La2CoRhN (space group P4/mmm, No. 123) by r²SCAN => average volume of lanthanum atoms by Bader partitioning 20.8 Å³, average volume of cobalt atoms by Bader partitioning 15.8 Å³, average volume of rhodium atoms by Bader partitioning 27.8 Å³, average volume of nitrogen atoms by Bader partitioning 11.7 Å³
Rh2PtZn4 (space group I4/mmm, No. 139) by r²SCAN => average volume of rhodium atoms by Bader partitioning 17.8 Å³, average volume of platinum atoms by Bader partitioning 19.6 Å³, average volume of zinc atoms by Bader partitioning 12.3 Å³
CaSn2 (space group Cmmm) by r²SCAN => average volume of calcium atoms by Bader partitioning 14.8 Å³, average volume of tin atoms by Bader partitioning 33.2 Å³
CaMgCu2Si2 (space group P-3m1, No. 164) by r²SCAN => average volume of calcium atoms by Bader partitioning 13.9 Å³, average volume of magnesium atoms by Bader partitioning 5.3 Å³, average volume of copper atoms by Bader partitioning 17.8 Å³, average volume of silicon atoms by Bader partitioning 23.6 Å³
ScPt2Sn (space group Cmcm) by r²SCAN => average volume of scandium atoms by Bader partitioning 10.3 Å³, average volume of platinum atoms by Bader partitioning 22.9 Å³, average volume of tin atoms by Bader partitioning 18.2 Å³
Ca4GeBi (space group C2/c, No. 15) by r²SCAN => average volume of calcium atoms by Bader partitioning 21.2 Å³, average volume of germanium atoms by Bader partitioning 45.6 Å³, average volume of bismuth atoms by Bader partitioning 63.5 Å³
BaMgGe2 (space group Pnma, No. 62) by r²SCAN => average volume of barium atoms by Bader partitioning 28.2 Å³, average volume of magnesium atoms by Bader partitioning 8.0 Å³, average volume of germanium atoms by Bader partitioning 33.7 Å³
monoclinic K2TeBr6 (space group P21/c) by r2SCAN+rVV10 => average volume of potassium atoms by Bader partitioning 22.1 Å³, average volume of tellurium atoms by Bader partitioning 19.5 Å³, average volume of bromine atoms by Bader partitioning 38.9 Å³
C4H14N2O11S2U (space group C2/c, No. 15) by r2SCAN+rVV10 => average volume of nitrogen atoms by Bader partitioning 10.8 Å³, average volume of hydrogen atoms by Bader partitioning 4.2 Å³, average volume of uranium atoms by Bader partitioning 14.3 Å³, average volume of carbon atoms by Bader partitioning 8.0 Å³, average volume of oxygen atoms by Bader partitioning 16.2 Å³, average volume of sulfur atoms by Bader partitioning 3.5 Å³
YFeSi3 (space group I4mm, No. 107) by r²SCAN => average volume of yttrium atoms by Bader partitioning 14.4 Å³, average volume of iron atoms by Bader partitioning 14.9 Å³, average volume of silicon atoms by Bader partitioning 16.3 Å³
Ba2MgBr6 (space group P21/c) by r2SCAN+rVV10 => average volume of barium atoms by Bader partitioning 26.9 Å³, average volume of magnesium atoms by Bader partitioning 5.9 Å³, average volume of bromine atoms by Bader partitioning 38.0 Å³
La6Pt5Au (space group C2/m, No. 12) by r²SCAN => average volume of lanthanum atoms by Bader partitioning 22.0 Å³, average volume of platinum atoms by Bader partitioning 33.0 Å³, average volume of gold atoms by Bader partitioning 33.5 Å³
V3RuRh6 (space group P21/m, No. 11) by r²SCAN => average volume of vanadium atoms by Bader partitioning 9.5 Å³, average volume of ruthenium atoms by Bader partitioning 14.0 Å³, average volume of rhodium atoms by Bader partitioning 15.4 Å³
Sr2Mg (space group I4/mmm, No. 139) by r²SCAN => average volume of strontium atoms by Bader partitioning 33.7 Å³, average volume of magnesium atoms by Bader partitioning 63.0 Å³
CaAuGa (space group Imm2, No. 44) by r²SCAN => average volume of calcium atoms by Bader partitioning 13.8 Å³, average volume of gold atoms by Bader partitioning 29.5 Å³, average volume of gallium atoms by Bader partitioning 20.7 Å³
Pd6In5Ga (space group Cmmm, No. 65) by r²SCAN => average volume of palladium atoms by Bader partitioning 18.2 Å³, average volume of indium atoms by Bader partitioning 16.4 Å³, average volume of gallium atoms by Bader partitioning 12.8 Å³
Sc3Cu2 (space group P4/mbm, No. 127) by r²SCAN => average volume of scandium atoms by Bader partitioning 14.2 Å³, average volume of copper atoms by Bader partitioning 26.1 Å³
Sn4SiTe6 (space group Cc) by r2SCAN+rVV10 => average volume of tin atoms by Bader partitioning 30.4 Å³, average volume of silicon atoms by Bader partitioning 15.7 Å³, average volume of tellurium atoms by Bader partitioning 42.9 Å³
Ba2Mg3AlGe4 (space group P-4m2, No. 115) by r²SCAN => average volume of barium atoms by Bader partitioning 27.7 Å³, average volume of magnesium atoms by Bader partitioning 7.1 Å³, average volume of aluminum atoms by Bader partitioning 15.2 Å³, average volume of germanium atoms by Bader partitioning 37.4 Å³
Rb2KUS4 (space group P2/m) by r2SCAN+rVV10 => average volume of rubidium atoms by Bader partitioning 29.3 Å³, average volume of potassium atoms by Bader partitioning 20.2 Å³, average volume of uranium atoms by Bader partitioning 19.2 Å³, average volume of sulfur atoms by Bader partitioning 34.7 Å³
Mg3Ni (space group P42/mnm) by r²SCAN => average volume of magnesium atoms by Bader partitioning 9.7 Å³, average volume of nickel atoms by Bader partitioning 49.2 Å³
TaSBr (space group F-43m, No. 216) by r²SCAN => average volume of tantalum atoms by Bader partitioning 13.9 Å³, average volume of sulfur atoms by Bader partitioning 24.9 Å³, average volume of bromine atoms by Bader partitioning 29.1 Å³
Ti2RuPd (space group P4/mmm, No. 123) by r²SCAN => average volume of titanium atoms by Bader partitioning 9.7 Å³, average volume of ruthenium atoms by Bader partitioning 20.9 Å³, average volume of palladium atoms by Bader partitioning 19.6 Å³
SrCu3Sn2 (space group C2/m, No. 12) by r²SCAN => average volume of strontium atoms by Bader partitioning 20.9 Å³, average volume of copper atoms by Bader partitioning 15.8 Å³, average volume of tin atoms by Bader partitioning 28.8 Å³